DFT results

At the r²SCAN+rVV10 level, tetragonal (P42/nmc) Hf0.5Zr0.5O2 with Ti on 9.38% of the cation sites (stress-free, one quasi-random Zr15Hf14Ti3O64 cell) (remark: not checked against measurements; the tetragonal cell is distorted, and is tetragonal only on average) shows a mean optical permittivity of 5.01.